Computed values

| compound | case | method | remark | reaction energy to the separated products, at the best site found [eV] |
|---|---|---|---|---|
| bare InP(110) | etch step *PH2 + *PH → *P + PH3(g) (PH3 forming from PH2 and a neighbouring PH; once the site has reacted with 3 HCl), 1.47 nm² cell | RPBE//r2SCAN+rVV10 | not checked against measurements; other bonds change too; the initial surface may have a lower form; the reference surface relaxed to a lower form | 0.39 |